DFT results

1. reduced-density amorphous InGaZnO4 (ρ = 5.24 g cm⁻³), Zn atom (bonded to 3 O and 1 H; to 4 O without the defect; 1.71 Å from the defect) at an O vacancy holding two H (charge 0; as two H on metals; the missing O was bonded to 2 Ga and 1 Zn; nearest metals Zn at 1.7 Å, Ga at 2.0 Å, Ga at 2.7 Å, Zn at 2.8 Å and Zn at 3.5 Å): r2SCAN meta-GGA (remark: not checked against measurements; a learned potential made the glass; includes a lasting rearrangement of the glass; with the core hole its sign may differ) initial-state contribution to the Zn 1s binding energy shift from the average over Zn atoms in the defect-free film 0.31 eV, initial-state Zn 1s core-level shift (CLS) from the same atom's binding energy in the pristine structure 0.14 eV